First-principles data

tantalum oxide (TaO$_2$) (space group P2$_1$/c, No. 14), (001) face, t$_{film}$ = 5.1 Å by DFT-r2SCAN -> average nearest-neighbour interatomic distance 1.913 Å, slab thickness between the outermost nuclei 4.439 Å, minimum interatomic distance 1.858 Å
vanadium cobalt germanide (VCoGe) (space group Pnma, No. 62), (100) face, t$_{film}$ = 11.9 Å by DFT-r2SCAN -> average nearest-neighbour interatomic distance 2.321 Å, slab thickness between the outermost nuclei 10.37 Å, minimum interatomic distance 2.244 Å
alpha-SnO (space group P4/nmm), sheet, 2 layers by r²SCAN+D3(BJ) -> average nearest-neighbour interatomic distance 2.222 Å, vertical distance between the top and bottom atoms 7.190 Å, average interlayer distance d 4.853 Å
intermetallic Ni$_4$Cu$_3$Al (space group I4/mmm, No. 139), (100) face, t$_{film}$ = 9.0 Å by DFT-r2SCAN -> average nearest-neighbour interatomic distance 2.429 Å, slab thickness between the outermost nuclei 7.336 Å, minimum interatomic distance 2.390 Å
GaIn$_5$As$_2$Sb$_4$ (space group C2, No. 5), (100) face, t$_{film}$ = 13.4 Å by DFT-r2SCAN -> average nearest-neighbour interatomic distance 2.662 Å, slab thickness between the outermost nuclei 11.86 Å, minimum interatomic distance 2.544 Å
intermetallic SrPd$_2$In (space group P6$_3$/mmc, No. 194), (10-10) face, t$_{film}$ = 7.9 Å by DFT-r2SCAN -> average nearest-neighbour interatomic distance 2.781 Å, slab thickness between the outermost nuclei 6.090 Å, minimum interatomic distance 2.671 Å
lithium radium iron fluoride (LiRaFeF$_6$) (space group P312, No. 149), (11-20) face, t$_{film}$ = 10.6 Å by DFT-HSE06 -> average nearest-neighbour interatomic distance 1.968 Å, slab thickness between the outermost nuclei 10.24 Å, minimum interatomic distance 1.763 Å
intermetallic YMnAu$_4$ (space group P4/mmm, No. 123), (110) face, t$_{film}$ = 10.0 Å by DFT-r2SCAN -> average nearest-neighbour interatomic distance 2.834 Å, slab thickness between the outermost nuclei 8.003 Å, minimum interatomic distance 2.751 Å
Sr$_2$SbBr (space group I4$_1$/amd, No. 141), (100) face, t$_{film}$ = 9.7 Å by DFT-HSE06 -> average nearest-neighbour interatomic distance 3.215 Å, slab thickness between the outermost nuclei 6.698 Å, minimum interatomic distance 3.155 Å
copper bismuth sulfide (Cu$_3$BiS$_4$) (space group Pmn2$_1$, No. 31), (010) face, t$_{film}$ = 13.0 Å by DFT-r2SCAN -> average nearest-neighbour interatomic distance 2.284 Å, slab thickness between the outermost nuclei 11.51 Å, minimum interatomic distance 2.175 Å
hafnium titanium nitride (HfTiN) (space group P3m1, No. 156), (11-20) face, t$_{film}$ = 12.4 Å by DFT-r2SCAN -> average nearest-neighbour interatomic distance 2.092 Å, slab thickness between the outermost nuclei 10.98 Å, minimum interatomic distance 1.936 Å
intermetallic YCo$_2$Ga$_2$ (space group P4/nmm, No. 129), (100) face, t$_{film}$ = 8.1 Å by DFT-PBEsol -> average nearest-neighbour interatomic distance 2.407 Å, slab thickness between the outermost nuclei 7.287 Å, minimum interatomic distance 2.272 Å
intermetallic Pt$_3$Ag$_2$ (space group I4/mmm, No. 139), (110) face, t$_{film}$ = 5.9 Å by DFT-r2SCAN -> average nearest-neighbour interatomic distance 2.740 Å, slab thickness between the outermost nuclei 4.159 Å, minimum interatomic distance 2.661 Å
intermetallic BaCa (space group P4/nmm, No. 129), (100) face, t$_{film}$ = 7.0 Å by DFT-r2SCAN -> average nearest-neighbour interatomic distance 4.039 Å, slab thickness between the outermost nuclei 5.187 Å, minimum interatomic distance 3.931 Å
ErAg2In (space group Fm-3m), (110) surface, 4.9 Å film by DFT-PBEsol -> average nearest-neighbour interatomic distance 2.892 Å, slab thickness between the outermost nuclei 2.803 Å, minimum interatomic distance 2.861 Å
SrMgPd2 (space group R-3m), (11-20) surface, 6.8 Å film by DFT-r2SCAN -> average nearest-neighbour interatomic distance 2.740 Å, slab thickness between the outermost nuclei 4.467 Å, minimum interatomic distance 2.599 Å
barium chromium sulfide (BaCrS$_3$) (space group P6$_3$/mmc, No. 194), (10-10) face, t$_{film}$ = 17.1 Å by DFT-PBEsol -> average nearest-neighbour interatomic distance 2.497 Å, slab thickness between the outermost nuclei 15.19 Å, minimum interatomic distance 2.309 Å
MoSi2-type AlAu$_2$ (space group I4/mmm, No. 139), (101) face, t$_{film}$ = 12.4 Å by DFT-r2SCAN -> average nearest-neighbour interatomic distance 2.643 Å, slab thickness between the outermost nuclei 11.35 Å, minimum interatomic distance 2.524 Å
intermetallic CoSn$_4$ (space group P4/nbm, No. 125), (100) face, t$_{film}$ = 9.3 Å by DFT-r2SCAN -> average nearest-neighbour interatomic distance 2.521 Å, slab thickness between the outermost nuclei 8.714 Å, minimum interatomic distance 2.470 Å
chromium tantalum niobium carbide (Cr$_2$TaNbC$_4$) (space group R-3m, No. 166), (11-20) face, t$_{film}$ = 7.7 Å by DFT-r2SCAN -> average nearest-neighbour interatomic distance 2.075 Å, slab thickness between the outermost nuclei 6.199 Å, minimum interatomic distance 1.987 Å
Te$_2$As$_2$S (space group R-3m, No. 166), two-dimensional crystal, number of layers: 1 by HSE06+D3 -> average nearest-neighbour interatomic distance 2.735 Å, vertical distance between the top and bottom atoms 6.346 Å, lattice parameter a 3.865 Å
intermetallic Ag$_4$Cu$_3$ (space group C2/m, No. 12), (001) face, t$_{film}$ = 7.5 Å by DFT-r2SCAN -> average nearest-neighbour interatomic distance 2.570 Å, slab thickness between the outermost nuclei 5.971 Å, minimum interatomic distance 2.461 Å
Cd3Hg2STe4 (space group R3m), (11-20) surface, 9.0 Å film by DFT-HSE06 -> average nearest-neighbour interatomic distance 2.702 Å, slab thickness between the outermost nuclei 7.542 Å, minimum interatomic distance 2.502 Å
intermetallic ZrV$_2$Ru$_3$ (space group P4/mmm, No. 123), (110) face, t$_{film}$ = 8.4 Å by DFT-r2SCAN -> average nearest-neighbour interatomic distance 2.544 Å, slab thickness between the outermost nuclei 6.897 Å, minimum interatomic distance 2.445 Å
Cs2NaTiBr6, (110) film, about 8 Å thick, with Cl for the outermost Br by DFT-PBEsol -> average nearest-neighbour interatomic distance 2.739 Å, vertical distance between the top and bottom atoms 6.696 Å, shortest interatomic distance between a substituted site and the remainder of the film 2.298 Å
HfTa2Nb2 (space group R-3m), (11-20) surface, 11.7 Å film by DFT-r2SCAN -> average nearest-neighbour interatomic distance 2.756 Å, slab thickness between the outermost nuclei 9.433 Å, minimum interatomic distance 2.657 Å
indium gallium fluoride (InGaF$_6$) (space group R-3, No. 148), (11-20) face, t$_{film}$ = 7.8 Å by DFT-r2SCAN -> average nearest-neighbour interatomic distance 1.874 Å, slab thickness between the outermost nuclei 7.831 Å, minimum interatomic distance 1.734 Å
CaMgBi (space group I4/mmm), (100) surface, 6.8 Å film by DFT-r2SCAN -> average nearest-neighbour interatomic distance 3.160 Å, slab thickness between the outermost nuclei 4.943 Å, minimum interatomic distance 3.065 Å
intermetallic ScZnSn (space group Pnma, No. 62), (010) face, t$_{film}$ = 4.3 Å by DFT-r2SCAN -> average nearest-neighbour interatomic distance 2.814 Å, slab thickness between the outermost nuclei 2.803 Å, minimum interatomic distance 2.772 Å
manganese zinc carbide (Mn$_2$ZnC), thin film exposing the (11-20) face, film thickness ~8 Å, plane indexed on the ordered lattice, Cu replacing the outermost Mn atoms by DFT-PBEsol -> average nearest-neighbour interatomic distance 2.030 Å, vertical distance between the top and bottom atoms 6.959 Å, shortest interatomic distance between a substituted site and the remainder of the film 1.946 Å
Cr$_4$GeC$_2$As (space group P-6m2, No. 187), (11-20) face, t$_{film}$ = 4.4 Å by DFT-PBEsol -> average nearest-neighbour interatomic distance 2.038 Å, slab thickness between the outermost nuclei 3.691 Å, minimum interatomic distance 1.867 Å
strontium titanium oxide (Sr$_3$Ti$_2$O$_6$) (space group I4/mmm, No. 139), (101) face, t$_{film}$ = 3.8 Å by DFT-r2SCAN -> average nearest-neighbour interatomic distance 2.016 Å, slab thickness between the outermost nuclei 3.287 Å, minimum interatomic distance 1.807 Å